We ran PET-OMAD-S (machine-learned potential) on hexagonal CdS (space group P63/mmc, #194) and found that its formation enthalpy is -0.50 eV per atom. In experiments on CdS (P63mc), the formation enthalpy is -144 kJ/mol (298 K).

When 6H-SiC (started as P63mc (form 1)) is calculated with LDA, the formation enthalpy is -0.28 eV per atom. Experiment gives it a formation enthalpy of -65.2 kJ/mol, or -0.338 eV/atom (6H, 298 K).

We ran PET-OMat-S (machine-learned potential) on TaMo3CN (space group Cm) and found that its formation enthalpy is -0.29 eV per atom.

When rhombohedral ScIn3O6 (space group R32, #155) is calculated with MACE-MPA-0 (machine-learned potential), the formation enthalpy is -2.20 eV per atom.

We ran PBEsol on orthorhombic Sn3Si3C2Ge4 (space group Pmm2, #25) and found that its formation enthalpy is 0.39 eV per atom.

We ran PBEsol on hexagonal ScH2Cl (space group P6/mmm, #191) and found that its formation enthalpy is -1.18 eV per atom.

When Ba2TiSnO6 (space group P4/mmm) is calculated with rSCAN (remark: doubtful: it includes the strain energy of another functional's geometry), the formation enthalpy is -2.99 eV per atom.

We ran PET-OMat-S (machine-learned potential) on hexagonal In3Cu (space group P63/mmc, #194) and found that its formation enthalpy is 0.14 eV per atom.

We ran PET-OMAD-S (machine-learned potential) on tetragonal ordered MgS0.2Se0.8 (space group I-4m2, #119) and found that its formation enthalpy is -1.25 eV per atom.

When hexagonal Au5Rb (space group P6/mmm, #191) is calculated with r2SCAN+D3(BJ), the formation enthalpy is -0.19 eV per atom.

When GeZnO2 (space group Pmn21) is calculated with LDA (remark: doubtful: it includes the strain energy of another functional's geometry), the formation enthalpy is -1.36 eV per atom.

We ran PBEsol on rhombohedral ordered RuGe0.25Si0.75 (space group R3, #146) and found that its formation enthalpy is -0.60 eV per atom.